When an I_Se center (site 4 of 4) in SnGe₃Se₈ in C2 (sublattice concentration 1/24) is calculated with DFT-LDA (remark: doubtful: it includes the strain energy of another functional's geometry), the substitution energy is 0.41 eV.

We ran PET-OMAD-S (machine-learned potential) on the (100) surface plane of TaTi₂Ge₂ in P4/mbm (t_film = 6.8 Å) and found that its surface energy is 2.40 J/m².

When FePd8Cu2 in C2/m is calculated with HSE06 hybrid DFT (remark: doubtful: it includes the strain energy of another functional's geometry), the formation energy is -0.23 eV per atom.

We ran optB88-vdW on a Sb_Mn center in MnCs₂Cl₄ in C2/m (sublattice concentration 1/4) and found that its net spin moment of the cell is 4 μB and its largest spin moment on one atom is 4.500 μB.